compound  space group  case  observed  functional  elastic Debye temperature [K]
Ge1 Si7  #115  -  -  DFT-PBEsol  564.8
TiPtAl2  Fm-3m  -  -  DFT-r2SCAN  400.3
MgSnN2  R-3m  -  -  DFT-PBEsol  650.3
α-Fe  -  -  Debye temperature 470 K (α (bcc), ferromagnetic)  DFT-PBEsol  515.5
K1 La1 O6 Sn2  #25  -  -  DFT-PBE  493.2
ZrHfN2  P4/mmm  on the lattice of ZrTiN2  -  DFT-PBEsol  627.6
In2AlP3  P3m1  -  -  DFT-PBEsol  342.0
Cd2 S3 Zn1  #44  -  -  DFT-PBEsol  254.9
ZrHf2N4  R3m  -  -  DFT-PBEsol  446.5
Al1 Ga1 In1 P3  #8  -  -  SevenNet-0 (machine-learned potential)  341.1
InSc3N4  Cmmm  -  -  DFT-PBE  703.0
C1 Ta1 W1  #156  -  -  DFT-PBEsol  460.3